amorphous Al2O3 surface with F at an areal density of 7.2 atoms/nm², surface Al atom (bonded to F and 4 O, and to C of the adsorbate; 1.8 Å below the adsorbate-free surface's top heavy atom) beside intact adsorbed CO, coverage 0.90 per nm² / r2SCAN+rVV10 (remark: one small patch, and a learned potential made the glass; the surface is metastable, as it has a lower form) / r(Al-F) 1.81 Å / distance from Al to its nearest bonded O neighbour 1.83 Å / longest Al–O bond 1.99 Å / r(Al_surf–C_ads) 2.22 Å
an O vacancy in amorphous InGaZnO4 (cooled at 3 K/ps), 168-atom sample no. 5, Fermi level at the conduction band minimum, against ½O2 / HSE06 (relaxed in HSE06) (remark: a learned potential made the glass; not checked against measurements) / minimum formation energy among the sites for charge +2 2.23 eV / minimum formation energy among the sites for charge 0 2.58 eV
La5RuPb3 (space group No. 193), r2SCAN structure / PBEsol + Boltzmann transport with a constant mean free path (remark: the same calculation in r2SCAN missed its lab check; the mean Hall coefficient's sign depends on the scattering that is assumed; so anisotropic that a polycrystal's value can lie far from the mean) / ordinary low-field Hall coefficient RH for B ∥ a at 295 K (negative for electrons) 2.62 ×10⁻¹⁰ m³/C / RH (ordinary, B → 0, B ∥ c, T = 295 K, negative if electron-like) 8.88 ×10⁻¹⁰ m³/C / ordinary ⟨RH⟩ (295 K, B → 0, orientation average) 4.71 ×10⁻¹⁰ m³/C
cubic BAs (space group F-43m), Ge on As's site, charge -1, no free-carrier scattering, 1e20 defects/cm³ / r2SCAN + T-matrix and Boltzmann transport (remark: this method missed its lab check on dopants that give free carriers; the change in the bonds probably reaches beyond the atoms calculated) / lattice thermal conductivity at 300 K with defect scattering from the mass difference only 1380 W m⁻¹ K⁻¹ / LTC at 300 K with the defect modelled solely by changes in interatomic force constants 792 W m⁻¹ K⁻¹